HSEsol gives Al3Cu2PdZr2Sc in Amm2 a calculated band-gap energy of 0.00 eV.
DD-r2SCANH gives ZnMgCdSSe2 in Cc a calculated band-gap energy of 3.29 eV.
hybrid DFT (HSE06) gives AlN in F-43m (-3% uniaxial strain along [110]) a calculated band-gap energy of 4.36 eV. Experimentally, unstrained AlN (zinc blende, F-43m) has a band gap of 5.34 eV (indirect).
hybrid DFT (HSE06) predicts that Zn3Cd3Te5Se in Cm (fixed Pb3Zn3Te5Se cell) has a calculated band-gap energy of 1.37 eV.
hybrid DFT (HSE06) gives Mg3Ir2RuIn3 in P-62m a calculated band-gap energy of 0.00 eV.
HSEsol+SOC gives Ga7InSe6S2 in P3m1 (under uniaxial strain of +2% in the [11-20] direction, other dimensions fixed) a calculated band-gap energy of 1.44 eV.
HSE12s gives ZnMgLi2As2 in P-4m2 a calculated band-gap energy of 1.80 eV.
hybrid DFT (HSE06) gives SnCu2BeSeS3 in P1 a calculated band-gap energy of 1.68 eV.
PBEsol+DMFT gives Al4TiY in F-43m (fixed YScAl4 cell) a calculated band-gap energy of 0.00 eV.
hybrid DFT (HSE06) gives MnV3Ta2 in R-3m a calculated band-gap energy of 0.00 eV.
hybrid DFT (HSE06) predicts that NiPtZr2Ge2 in P-4m2 has a calculated band-gap energy of 0.59 eV.
hybrid DFT (HSE06) gives CaGe in Cmcm ((001) biaxial strain, ε = +3%) a calculated band-gap energy of 0.00 eV.
SCAN+rVV10 predicts that YLaO2F2 in P4mm has a calculated band-gap energy of 4.71 eV.
HSE12 predicts that Sc2Se2Te in Immm ((100) biaxial strain, ε = +1%) has a calculated band-gap energy of 1.72 eV.
HISS+SOC predicts that In2CdSiAs4 in I-42m has a calculated band-gap energy of 1.28 eV.
r2SCANh predicts that CaO2 in C2/c (-3% biaxial strain in the (001) plane) has a calculated band-gap energy of 4.69 eV.
evGW0@PBEsol gives Sc2Te2Se in Cc a calculated band-gap energy of 1.61 eV.
r2SCAN0 predicts that aluminum orthophosphate in Cmmm has a calculated band-gap energy of 6.56 eV. In experiments on AlPO4 (phase not stated), the optical gap is 8.1 eV.
HSE12s gives Nb3TiC3 in R3m a calculated band-gap energy of 0.00 eV.
GW (G0W0 from r2SCAN) gives h-BN in P63/mmc (+1.5% uniaxial strain along [1-100]) a calculated band-gap energy of 5.98 eV. Measurements on unstrained BN (hexagonal (α-BN), P63/mmc) find a band gap of 6.0 eV (approximate).
HSE06+D3(BJ) predicts that VMoSSe3 in P3m1 has a calculated band-gap energy of 0.39 eV.
rMS-RPBEl gives Cu2V2C in R-3m a calculated band-gap energy of 0.00 eV.
TM predicts that CdMg2Se3 in Cc has a calculated band-gap energy of 2.16 eV.
DFT (PBEsol) gives SnGe3Si6 in I-4m2 (uniaxial strain ∥ [110]: -2%) (remark: doubtful: the gap is so narrow that the bands may be crossed or inverted) a calculated band-gap energy of 0.07 eV.